Computed values

compound, symmetry, theory, density ρ [g/cm^3], formation energy with respect to competing phases [meV/atom], atomisation energy per atom [eV/atom], density of states at the Fermi energy [per eV per atom]
BaAg2In2, Pnma, DFT (r2SCAN), 7.21, 30, 2.88, 0.61
LaCrSb3, "Pbcm, No. 57", r2SCAN+rVV10, 7.13, 25, 3.93, 0.43